Calculated properties

Mg2Sb (I4/mmm); r²SCAN; spectral position of the reflectivity minimum 500 nm; R at the reflectance dip 46 %
Rh1 Ti1 Zn2 (F-43m, No. 216); r²SCAN; spectral position of the reflectivity minimum 400 nm; R at the reflectance dip 40 %
Al1 Ni1 Sc2 (Pmm2, No. 25); r²SCAN; spectral position of the reflectivity minimum 630 nm; R at the reflectance dip 45 %
Cu1 In1 O3 (R3m, No. 160); r²SCAN; spectral position of the reflectivity minimum 620 nm; R at the reflectance dip 25 %
C15 CaIr2 (Fd-3m); r²SCAN; spectral position of the reflectivity minimum 440 nm; R at the reflectance dip 69 %
C3 Nb1 Ta2 (Immm, No. 71); r²SCAN; spectral position of the reflectivity minimum 420 nm; R at the reflectance dip 29 %
Ca1 Co4 Y1 (F-43m, No. 216); r²SCAN; spectral position of the reflectivity minimum 390 nm; R at the reflectance dip 45 %
Cu2 In3 La3 Pt1 (P-62m, No. 189); r²SCAN; spectral position of the reflectivity minimum 740 nm; R at the reflectance dip 52 %
Cr2 Dy1 Ge2 (I4/mmm, No. 139); r²SCAN; spectral position of the reflectivity minimum 450 nm; R at the reflectance dip 39 %
Sc2Pd3Zn (P-3m1); r²SCAN; spectral position of the reflectivity minimum 440 nm; R at the reflectance dip 30 %
RbCd4As3 (R-3m); r2SCAN+rVV10; spectral position of the reflectivity minimum 550 nm; R at the reflectance dip 31 %
Au3 Bi1 Ca2 (Pmm2, No. 25); r²SCAN; spectral position of the reflectivity minimum 570 nm; R at the reflectance dip 37 %
CuGaAl (P42/mmc); r²SCAN; spectral position of the reflectivity minimum 650 nm; R at the reflectance dip 45 %
MnNiRuZn (P4mm); r²SCAN; spectral position of the reflectivity minimum 390 nm; R at the reflectance dip 51 %
Tl (Im-3m); r²SCAN; spectral position of the reflectivity minimum 600 nm; R at the reflectance dip 72 %
Rh1 Sn1 Tb1 (P-62m, No. 189); r²SCAN; spectral position of the reflectivity minimum 690 nm; R at the reflectance dip 45 %
Ca3Rh2 (R-3); r²SCAN; spectral position of the reflectivity minimum 440 nm; R at the reflectance dip 45 %
Ba1 Ga6 Ni1 (P4/mmm, No. 123); r²SCAN; spectral position of the reflectivity minimum 520 nm; R at the reflectance dip 49 %
Bi1 C1 Ca1 La2 (P4/mmm, No. 123); r2SCAN+rVV10; spectral position of the reflectivity minimum 720 nm; R at the reflectance dip 28 %
Hf5 In1 Ru4 (P4/mmm, No. 123); r²SCAN; spectral position of the reflectivity minimum 430 nm; R at the reflectance dip 46 %
B12 Ba1 Y1 (P4/mmm, No. 123); r²SCAN; spectral position of the reflectivity minimum 750 nm; R at the reflectance dip 7 %
SrCaRh2In4 (Amm2); r²SCAN; spectral position of the reflectivity minimum 420 nm; R at the reflectance dip 44 %
Ag3 Al4 Ba2 Ge1 (P-4m2, No. 115); r²SCAN; spectral position of the reflectivity minimum 460 nm; R at the reflectance dip 47 %
C3 Hf4 Zn1 (P6_3/mmc, No. 194); r²SCAN; spectral position of the reflectivity minimum 550 nm; R at the reflectance dip 35 %